We ran r²SCAN on ZrAl3 (No. 123) and found that its calculated density is 4.13 g/cc, its decomposition energy ΔE_d (compound minus competing phases) is 9 meV per atom, its cohesive energy per atom is 4.63 eV per atom and its electronic DOS g(E_F) is 0.27 per eV per atom. As measured, ZrAl3 (I4/mmm) has a density of 4.098 g/cm³ (X-ray density).